{"compound": "WNi₂Si₃", "space_group": "R3m", "method": "r²SCAN", "V/N [Å³ per atom]": 13.6}
{"compound": "AgSbH₆", "space_group": "I4/mmm", "method": "DFT-LDA", "electronic DOS in a window of about ±0.4 eV centered on the Fermi energy [states/eV per atom]": 0.128}
{"compound": "FePtPdCo", "space_group": "I4̄m2", "method": "GGA-PBEsol", "formation energy from the elements [eV per atom]": -0.08}
{"compound": "In₄SiS₃", "space_group": "Fmmm", "method": "PET-OMAD-S (machine-learned potential)", "V/N [Å³ per atom]": 21.3}
{"compound": "Nb₄Mo₈IrRh₃", "space_group": "Cm", "system": "+3% biaxial strain in the (001) plane, other dimensions held", "method": "r2SCAN+SOC", "electronic DOS in a window of about ±0.4 eV centered on the Fermi energy [states/eV per atom]": 1.058}
{"compound": "La3Pt2Ge2", "space_group": "Immm", "system": "on the lattice of La3Ni2Ge2", "method": "GGA-PBEsol", "calculated energy gap [eV]": 0.00}
{"compound": "SrPbHf₂O₆", "space_group": "P4/mmm", "method": "GGA-PBEsol", "formation energy from the elements [eV per atom]": -2.95}
{"compound": "NbRuCoAl", "space_group": "F4̄3m", "method": "GGA-PBEsol", "elastic stiffness coefficient c12 [GPa]": 189.0, "elastic stiffness coefficient c44 [GPa]": 113.5, "maximum local spin moment [Bohr magnetons]": 0.817, "Poisson's ratio (Hill)": 0.334, "polycrystalline longitudinal sound velocity [km s⁻¹]": 6.293, "transverse wave speed cT in a polycrystalline solid [km s⁻¹]": 3.143}
{"compound": "HfBi", "space_group": "P6₃/mmc", "method": "r²SCAN", "formation energy from the elements [eV per atom]": -0.10}
{"compound": "C₂₆H₂₆S₂", "space_group": "P1̄", "system": "at 3 GPa", "method": "r2SCAN+D3(BJ)", "remark": "doubtful: two programs disagree under rVV10", "hole eff. mass (directional harmonic avg.) [m₀]": 1.233}
{"compound": "ZrSn₂S₆", "space_group": "P3̄1m", "system": "P-31m order with 33% unlike pairs", "method": "DFT-LDA", "remark": "doubtful: it includes the strain energy of another functional's geometry", "formation energy from the elements [eV per atom]": -0.87}
{"compound": "Nb", "space_group": "Im-3m", "system": "-1% uniaxial strain along [001]", "method": "LAK", "electronic DOS in a window of about ±0.2 eV centered on the Fermi energy [states/eV per atom]": 1.518, "⟨vF⟩ [10⁵ m/s]": 5.517, "strain energy [meV/atom]": 1.027, "tension-positive uniaxial stress [GPa]": -1.486}